Simulation summary

SrAg$_{2}$ (space group Imma, No. 74), r2SCAN-relaxed structure, a < b < c
functional: PBEsol + Boltzmann transport with a constant relaxation time
remark: the same calculation in r2SCAN missed its lab check on Hall coefficients for a constant mean free path
ordinary weak-field Hall coefficient at 295 K (negative if electron-like) (field along a): -4.67 ×10⁻¹⁰ m³/C
ordinary weak-field Hall coefficient at 295 K (negative if electron-like) (field along b): -2.88 ×10⁻¹⁰ m³/C
ordinary weak-field Hall coefficient at 295 K (negative if electron-like) (field along c): -1.74 ×10⁻¹⁰ m³/C
ordinary weak-field Hall coefficient at 295 K (negative if electron-like) (averaged over directions): -3.10 ×10⁻¹⁰ m³/C

butanal adsorbed on Ru(0001), with a full layer of H in fcc hollows, coverage 0.99 × 10¹⁴ cm⁻², molecular state
functional: r²SCAN+rVV10
remark: at best metastable, as a reacted form is lower in r2SCAN+rVV10
net Bader charge on the adsorbate: -0.03 e
work function change on adsorption: -0.28 eV

Zn in place of one Si atom 5.4 Å below the Sc-terminated ScSi(010) surface, axes c < a < b
functional: rev-vdW-DF2
remark: run without spin, though it may be magnetic
height of Zn above the clean surface's top atoms: -5.36 Å
displacement of Zn from the lattice site: 0.03 Å
distance from Zn to the nearest Si: 2.44 Å
distance from Zn to the nearest Sc: 2.77 Å
Bader charge of Zn: -1.12 e
largest displacement of a host atom: 0.04 Å

amorphous indium gallium zinc oxide with an atomic ratio of In:Ga:Zn = 1:1:2, In atom (bonded to 5 O; 2.34 Å from the defect) at an O vacancy (charge +2; the missing O was bonded to 1 In, 1 Ga and 2 Zn; nearest metals Zn at 1.8 Å, In at 2.3 Å, Zn at 2.5 Å, Zn at 3.0 Å and Ga at 3.1 Å)
functional: LAK on r²SCAN geometries
remark: such values missed their lab check, which had only other elements; a learned potential made the glass; includes a lasting rearrangement of the glass
quadrupole coupling C_Q of ¹¹⁵In: 390 MHz

acid hydrolysis of the Si–O bond in the SiO$_{2}$ cluster model Si(OH)$_{3}$-OSiH$_{3}$ by aqueous H$_{3}$O⁺, explicit solvation by 3 further H2O, 1 mol dm⁻³ etchant, by an associative mechanism
functional: LC-ωPBE-D3(BJ)/SMD//B3LYP-D4
remark: this method missed its lab check; probably too high, as the hydronium must stay beside the bond
Gibbs energy of the reactant complex relative to the separated reactants (25 °C): 28.3 kJ/mol
Gibbs energy of the first transition state relative to the separated reactants (Si-O forms and H transfer, 25 °C): 86.9 kJ/mol
Gibbs energy of the intermediate relative to the separated reactants (adduct, 25 °C): 83.8 kJ/mol
Gibbs energy of the second transition state relative to the separated reactants (Si-O breaks and H transfer, 25 °C): 84.5 kJ/mol
Gibbs energy of the product complex relative to the separated reactants (25 °C): 49.0 kJ/mol

NiAs-type IrSn (space group P63/mmc)
functional: r²SCAN + spin-orbit coupling + Boltzmann transport
remark: the same calculation in r2SCAN missed its lab check
phonon-limited resistivity at 373 K (along a): 12.6 μΩ cm
phonon-limited resistivity at 373 K (along c): 28.1 μΩ cm
phonon-limited resistivity at 373 K (averaged over directions): 15.4 μΩ cm

Ni monomer at a close-packed step on Mo(110)
functional: transition-state theory on PBEsol with r²SCAN+rVV10's prefactor
remark: the same calculation in r2SCAN+rVV10 missed its lab check on barriers; the prefactor is assumed, and may be tenfold off
rate per path of descending the step by exchange (25 °C): 0.00025 s⁻¹
rate per path of descending the step by exchange (100 °C): 0.36 s⁻¹
rate per path of descending the step by exchange (250 °C): 1500 s⁻¹
rate per path of descending the step by exchange (400 °C): 150000 s⁻¹

amorphous indium gallium zinc oxide with an atomic ratio of In:Ga:Zn = 4:2:3, In atom (bonded to 5 O; 3.86 Å from the defect) at an O vacancy (charge +2; the missing O was bonded to 1 In, 1 Ga and 2 Zn; nearest metals Zn at 2.3 Å, Zn at 2.3 Å, Ga at 2.9 Å, Ga at 3.2 Å and In at 3.7 Å)
functional: r2SCAN
remark: such values missed their lab check, which had only other elements; a learned potential made the glass; includes a lasting rearrangement of the glass
quadrupole coupling C_Q of ¹¹⁵In: 249 MHz
field-gradient asymmetry η: 0.39

single W adatom on the Ta(110) surface whose outermost layer is one-quarter Al
functional: transition-state theory on PBEsol with r²SCAN+rVV10's prefactor
remark: not checked against measurements; the added element's arrangement is assumed
rate per path of hopping in the easiest direction (25 °C): 3.2e-13 s⁻¹
rate per path of hopping in the easiest direction (100 °C): 3.5e-08 s⁻¹
rate per path of hopping in the easiest direction (250 °C): 0.020 s⁻¹
rate per path of hopping in the easiest direction (400 °C): 30 s⁻¹

methylcyclopentadienyl (MeCp) adlayer on the (111) face of iridium, 1.03 nm² of surface per periodic cell
functional: r²SCAN+rVV10//rev-vdW-DF2
remark: not checked against measurements
mean formation energy per adsorbate (1.0 per nm², against CH4(g) and H2(g)): 4.54 eV
mean formation energy per adsorbate (1.9 per nm², against CH4(g) and H2(g)): 4.74 eV
mean formation energy per adsorbate (2.9 per nm², against CH4(g) and H2(g)): 5.07 eV

low-density a-InGaZnO$_{4}$ model with ρ = 4.75 g·cm⁻³, O atom (bonded to 1 In and 2 Ga; 3.30 Å from the defect) at an O vacancy (charge +2; the missing O was bonded to 3 In and 1 Ga; nearest metals In at 2.0 Å, Ga at 2.2 Å, In at 2.4 Å, In at 2.8 Å and Zn at 3.5 Å)
functional: HSE06 on r²SCAN geometries
remark: such values missed their lab check; a learned potential made the glass
quadrupole coupling C_Q of ¹⁷O: 4.78 MHz

α-cristobalite SiO$_{2}$(101) with single silanols (one OH per surface Si) at 4.9 per nm², reaction O-H* + B2H6 → O-B2H5* + H2 (first ligand exchange), cell cross-section 1.63 nm² parallel to the surface
functional: transition-state theory on r²SCAN+rVV10
remark: this method missed its lab check on barriers; a lower path may exist; other bonds change too
log10 of the rate constant of crossing the barrier in s⁻¹ (from the adsorbed state, 300 °C): 3.8
log10 of the rate constant of crossing the barrier in s⁻¹ (from the adsorbed state, 400 °C): 4.9